Compound & Symmetry & System & Theory & Remark & Result \\
\hline
ZnO & P63mc & Sn on Zn's site at the threading screw (c-type) dislocation, Burgers vector [0001], line along [0001], lowest core structure found, one defect per 10.4 Å of line & HSE06 on r²SCAN geometries & the same calculation in r2SCAN missed its lab check in Si; the core shifts or is rebuilt, so it depends on the defects' spacing & binding energy to the dislocation (positive if they attract, Fermi level 0.39 eV above the valence band) 1.14 eV; binding energy to the dislocation (positive if they attract, Fermi level 2.42 eV above the valence band) 1.76 eV \\
cubic GaP & No. 216 & O_P at the Ga core of the 30° Shockley partial dislocation, Burgers vector 1/6⟨112⟩, line along ⟨110⟩, glide plane (111), core structure: glide set, with its core atoms paired along the line, one defect per 15.4 Å of line & HSE06 on r²SCAN geometries & the same calculation in r2SCAN missed its lab check in Si; includes the potential of a charged line, which depends on the cell & binding energy to the dislocation (positive if they attract, charge +1) 0.88 eV; binding energy to the dislocation (positive if they attract, charge -1) 0.80 eV \\